GGA-PBEsol predicts that the (100) surface of HfGeO4 (I-4m2) (5.7 Å film) has an electron affinity of 3.83 eV.

DFT-LDA gives rhombohedral AgCrS$_2$ (R3m) a net spin moment of 0.75 Bohr magnetons per atom.